DFT results

Crystal	System	Theory	Remark	Solute binding energy relative to a substitutional site in bulk Rh, negative if bound [eV]
Co-doped Rh Σ5 (210)[001] symmetric tilt grain boundary (fcc)	solute on the Rh site 1.1 Å away from the interface plane, boundary area of 0.81 nm² per solute atom	r2SCAN meta-GGA	this method missed its lab check	-0.26